Q: What does r²SCAN+U give for magnesium iron tantalum oxide (Mg2FeTa2O8) (No. 15)?
A: The n(Fe 3d) per atom summed over filled states is 6.1, the centroid of the occupied Fe 3d PDOS (E_VBM = 0) is -3.31 eV, the n(Ta 5d) per atom summed over filled states is 2.4, the centroid of the occupied Ta 5d PDOS (E_VBM = 0) is -5.48 eV, the n(O 2p) per atom summed over filled states is 5.1 and the centroid of the occupied O 2p PDOS (E_VBM = 0) is -4.19 eV.

Task: estimate the r²SCAN+rVV10 result for cesium lanthanum neptunium selenide (Cs3LaNp2Se6) (No. 12).
Answer: nearest-neighbour bond length d(Np–Se) 2.97 Å, nearest-neighbour bond length d(La–Se) 3.02 Å and nearest-neighbour bond length d(Cs–Se) 3.58 Å

Q: What does r2SCAN meta-GGA give for AgZrVO5 (C2/c)?
A: The atomic volume is 14 Å^3/atom.

Task: estimate the r²SCAN+U+rVV10 result for rubidium manganese tin chloride (Rb3Mn2SnCl9) (No. 164).
Answer: nearest-neighbour bond length d(Mn–Cl) 2.50 Å, nearest-neighbour bond length d(Sn–Cl) 2.75 Å and nearest-neighbour bond length d(Rb–Cl) 3.62 Å

Task: estimate the r²SCAN+U result for barium cobalt oxide (Ba3CoO5) (No. 140).
Answer: n(Ba 5p) per atom summed over filled states 5.9, centroid of the occupied Ba 5p PDOS (E_VBM = 0) -11.47 eV, n(Co 3d) per atom summed over filled states 6.7, centroid of the occupied Co 3d PDOS (E_VBM = 0) -5.77 eV, n(O 2p) per atom summed over filled states 5.2 and centroid of the occupied O 2p PDOS (E_VBM = 0) -2.33 eV

Task: estimate the r²SCAN+rVV10 result for rhodium vanadium telluride (RhV2Te6) (No. 12).
Answer: size of the spin moment per vanadium atom with spin-orbit interaction included 1.55 μ_B

Q: What does HSE06 hybrid DFT give for SrV2O6 (C2/m)?
A: The calculated band-gap energy is 4.6 eV.

Q: What does r2SCAN meta-GGA give for the Ti-Ag-Ga compound Ti4AgGa5 (No. 123)?
A: The worst-axis resistivity scaling figure of merit ρ0 × λ is 18.9 ×10⁻¹⁶ Ω m².